[PBEsol ΔSCF on r2SCAN geometries] β-gallium(III) oxide, calcium–lithium defect pair (CaGa–LiGa), charge -1, on the Ga site with 4 O at 1.84 to 1.87 Å and the Ga site with 6 O at 1.94 to 2.07 Å, atom: Ca with 7 O at 2.16 to 2.89 Å, part of the defect (remark: such values missed their lab check, which had only other elements): Ca 2p core-level binding energy shift relative to substitutional Ca on the Ga site in charge state -1 = 0.81 eV